First-principles data

* ordered BaI0.25Cl1.75 (Pm, no. 6): PBE+D3(BJ) theoretical band gap 4.26 eV
* NbLaBa2O6 (C2/m, no. 12): HSE03 theoretical band gap 4.33 eV
* Ca6SnO8 (Fm-3m): mBJ theoretical band gap 5.55 eV
* ordered Zr0.5Ti0.5I4 (C2, no. 5), (100)-plane biaxial strain: -1%: HSE theoretical band gap 1.94 eV
* AlGaInP3 (Imm2, no. 44): HSE06@PBE theoretical band gap 2.22 eV
* 2H-SiC (P63mc), +2% biaxial strain in the (11-20) plane, other dimensions held: GFN1-xTB (tight binding) theoretical band gap 2.63 eV [measured: unstrained SiC (2H, P63mc): band gap 3.2 eV]
* Ca3SiSe (P3m1, no. 156): r²SCAN theoretical band gap 1.09 eV
* CdS (cadmium(II) sulfide) (P63mc, no. 186): PBE0@PBE theoretical band gap 2.61 eV [measured: CdS (zincblende, F-43m): band gap 2.53 eV]